Calculated properties

When the band of the skeletal bend at CH bonded to two C and Hf (mixed with the bend of CH bonded to two C and Hf; skeletal bend at Hf bonded to 10 C, Cl and O; the higher in wavenumber of 2 such; 4 modes per cell) at the reacting site before the step O-Hf(C5H5)2Cl* + H2O → O-Hf(C5H5)2(OH)* + HCl (earlier: HfCp2Cl2 binds at O-H and loses Cl as HCl) on α-cristobalite SiO2(101) with 4.9 single silanols per nm² (1.6 nm² cell) is calculated with r2SCAN+rVV10 (remark: such values missed their lab check in r2SCAN+rVV10), the harmonic wavenumber of the lowest mode in the band is 858 cm⁻¹ and the harmonic frequency ω of the band's highest-frequency mode is 862 cm⁻¹.

When the band of the C-C stretch of CH3 bonded to C (mixed with the rock of CH3 bonded to C; the highest in wavenumber of 3 such; 3 modes per cell) at the reacting site after the step Hf(NEtMe)4 → Hf(NEtMe)3* + NEtMe* on adsorbate-free Si(100) with tilted dimers in a p(2×2) arrangement (1.2 nm² cell) is calculated with r2SCAN+rVV10 (remark: the product may have lower forms), the harmonic wavenumber of the lowest mode in the band is 1048 cm⁻¹, the harmonic frequency ω of the band's highest-frequency mode is 1078 cm⁻¹, the harmonic infrared absorption frequency for surface-normal polarisation is 1065 cm⁻¹ and the band position (harmonic, electric vector parallel to the surface) is 1056 cm⁻¹.